DFT results

HSE run on zincblende BeS in F-43m, (111) biaxial strain, ε = +2% finished: computed band gap Eg = 4.10 eV [lab value: unstrained BeS (F-43m): band gap 5.5 eV]
r²SCAN run on Cs2KZrOBr5 in I4mm (remark: without LO-TO splitting) finished: top zone-centre optical mode = 838 cm-1
HSE run on ordered Mg0.4Zn0.6O in I4/mmm finished: computed band gap Eg = 3.48 eV [lab value: Mg0.4Zn0.6O (alloy, wurtzite, P63mc): optical gap 4.35 eV (film, 298 K, direct-gap plot, excitonic edge, barrier layer, optical transmittance)]
r2SCAN+D3(BJ)-ATM run on CsAgAu2Se2 in C2/m finished: E_f = -0.52 eV per atom
HSE run on SrTiO3 in P21/m, +3% [001] uniaxial strain finished: computed band gap Eg = 5.69 eV [lab value: unstrained SrTiO3 (cubic perovskite, Pm-3m): band gap 3.1 eV]
PET-MAD-S 1.6+D3(BJ) (machine-learned potential) run on Sc2H2FBr3 in P3m1 finished: cell volume per atom = 16.7 Å3/atom
rVV10 run on TiSn3S5Se3 in P3m1 finished: computed minimum direct band gap = 0.322 eV
PET-OMat-S (machine-learned potential) run on La4S2TeSeH4 in C2/m finished: B0 = 69 GPa